Relaxed structures from a DFT study of these cases:
- the (101)[010] symmetric tilt grain boundary in C11b MoSi2; pulled along its normal at 0 K with the lateral lattice held, 30-site bicrystal 3.2 Å across at its narrowest with boundaries 15 Å apart
- a perfect crystal of C11b MoSi2; pulled normal to (101) at 0 K with the lateral lattice held and no shear, in its smallest cell

They can include metastable forms, forms that only their symmetry keeps from distorting, and reference structures, such as a clean host or a free molecule. Many lattices were held, and may come from another functional. Learned potentials proposed many of the starting structures, and made any amorphous part.

A periodic cell (1 Mo and 2 Si atoms), relaxed in PBEsol with the lattice held, which leaves a tensile stress of 42.7 GPa along z:
3
Lattice="0 -1.2116 3.5798 3.197 0 0 1.5985 4.2178 0" pbc="T T T"
Mo 0 0 0
Si 3.197 2.432 1.231
Si 1.599 0.574 2.349

A periodic cell (1 Mo and 2 Si atoms), relaxed in PBEsol with the lattice held, which leaves a tensile stress of 42.6 GPa along z:
3
Lattice="0 -1.2116 3.6685 3.197 0 0 1.5985 4.2178 0" pbc="T T T"
Mo 0 0 0
Si 3.197 2.436 1.269
Si 1.599 0.57 2.399

A periodic cell (1 Mo and 2 Si atoms), relaxed in PBEsol with the lattice held, which leaves a tensile stress of 42.0 GPa along z:
3
Lattice="0 -1.2116 3.7573 3.197 0 0 1.5985 4.2178 0" pbc="T T T"
Mo 0 0 0
Si 3.197 2.442 1.301
Si 1.599 0.564 2.456

A periodic cell (1 Mo and 2 Si atoms), relaxed in PBEsol with the lattice held, which leaves a tensile stress of 41.0 GPa along z:
3
Lattice="0 -1.2116 3.846 3.197 0 0 1.5985 4.2178 0" pbc="T T T"
Mo 0 0 0
Si 3.197 2.451 1.319
Si 1.599 0.555 2.527

A periodic cell (1 Mo and 2 Si atoms), relaxed in PBEsol with the lattice held, which leaves a tensile stress of 42.7 GPa along z:
3
Lattice="0 -1.2116 3.6242 3.197 0 0 1.5985 4.2178 0" pbc="T T T"
Mo 0 0 0
Si 3.197 2.435 1.248
Si 1.599 0.571 2.377

A periodic cell (1 Mo and 2 Si atoms), relaxed in PBEsol with the lattice held, which leaves a tensile stress of 42.7 GPa along z:
3
Lattice="0 -1.2116 3.6463 3.197 0 0 1.5985 4.2178 0" pbc="T T T"
Mo 0 0 0
Si 3.197 2.436 1.257
Si 1.599 0.571 2.39

A periodic cell (1 Mo and 2 Si atoms), relaxed in RPBE with the lattice held, which leaves a tensile stress of 0.3 GPa along z:
3
Lattice="0 -1.2251 2.9914 3.2325 0 0 1.6163 4.2647 0" pbc="T T T"
Mo 0 0 0
Si 3.233 2.447 1.002
Si 1.616 0.593 1.989

A periodic cell (1 Mo and 2 Si atoms), relaxed in RPBE with the lattice held, which leaves a tensile stress of 11.3 GPa along z:
3
Lattice="0 -1.2251 3.0811 3.2325 0 0 1.6163 4.2647 0" pbc="T T T"
Mo 0 0 0
Si 3.233 2.449 1.036
Si 1.616 0.591 2.045

A periodic cell (1 Mo and 2 Si atoms), relaxed in RPBE with the lattice held, which leaves a tensile stress of 20.2 GPa along z:
3
Lattice="0 -1.2251 3.1709 3.2325 0 0 1.6163 4.2647 0" pbc="T T T"
Mo 0 0 0
Si 3.233 2.451 1.07
Si 1.616 0.589 2.101

A periodic cell (1 Mo and 2 Si atoms), relaxed in RPBE with the lattice held, which leaves a tensile stress of 27.1 GPa along z:
3
Lattice="0 -1.2251 3.2606 3.2325 0 0 1.6163 4.2647 0" pbc="T T T"
Mo 0 0 0
Si 3.233 2.453 1.105
Si 1.616 0.587 2.156

A periodic cell (1 Mo and 2 Si atoms), relaxed in RPBE with the lattice held, which leaves a tensile stress of 32.2 GPa along z:
3
Lattice="0 -1.2251 3.3503 3.2325 0 0 1.6163 4.2647 0" pbc="T T T"
Mo 0 0 0
Si 3.233 2.455 1.14
Si 1.616 0.584 2.211

A periodic cell (1 Mo and 2 Si atoms), relaxed in RPBE with the lattice held, which leaves a tensile stress of 35.6 GPa along z:
3
Lattice="0 -1.2251 3.4401 3.2325 0 0 1.6163 4.2647 0" pbc="T T T"
Mo 0 0 0
Si 3.233 2.457 1.176
Si 1.616 0.583 2.264

A periodic cell (1 Mo and 2 Si atoms), relaxed in RPBE with the lattice held, which leaves a tensile stress of 37.7 GPa along z:
3
Lattice="0 -1.2251 3.5298 3.2325 0 0 1.6163 4.2647 0" pbc="T T T"
Mo 0 0 0
Si 3.232 2.458 1.213
Si 1.616 0.581 2.317

A periodic cell (1 Mo and 2 Si atoms), relaxed in RPBE with the lattice held, which leaves a tensile stress of 38.5 GPa along z:
3
Lattice="0 -1.2251 3.6196 3.2325 0 0 1.6163 4.2647 0" pbc="T T T"
Mo 0 0 0
Si 3.232 2.459 1.254
Si 1.616 0.58 2.366

A periodic cell (1 Mo and 2 Si atoms), relaxed in RPBE with the lattice held, which leaves a tensile stress of 38.4 GPa along z:
3
Lattice="0 -1.2251 3.7093 3.2325 0 0 1.6163 4.2647 0" pbc="T T T"
Mo 0 0 0
Si 3.232 2.463 1.298
Si 1.617 0.577 2.412

A periodic cell (1 Mo and 2 Si atoms), relaxed in RPBE with the lattice held, which leaves a tensile stress of 37.8 GPa along z:
3
Lattice="0 -1.2251 3.7991 3.2325 0 0 1.6163 4.2647 0" pbc="T T T"
Mo 0 0 0
Si 3.232 2.468 1.333
Si 1.617 0.572 2.466

A periodic cell (1 Mo and 2 Si atoms), relaxed in RPBE with the lattice held, which leaves a tensile stress of 37.0 GPa along z:
3
Lattice="0 -1.2251 3.8888 3.2325 0 0 1.6163 4.2647 0" pbc="T T T"
Mo 0 0 0
Si 3.232 2.475 1.365
Si 1.617 0.565 2.524

A periodic cell (1 Mo and 2 Si atoms), relaxed in RPBE with the lattice held, which leaves a tensile stress of 38.5 GPa along z:
3
Lattice="0 -1.2251 3.6644 3.2325 0 0 1.6163 4.2647 0" pbc="T T T"
Mo 0 0 0
Si 3.232 2.461 1.273
Si 1.617 0.578 2.392

A periodic cell (1 Mo and 2 Si atoms), relaxed in RPBE with the lattice held, which leaves a tensile stress of 38.5 GPa along z:
3
Lattice="0 -1.2251 3.6869 3.2325 0 0 1.6163 4.2647 0" pbc="T T T"
Mo 0 0 0
Si 3.232 2.462 1.282
Si 1.617 0.577 2.405
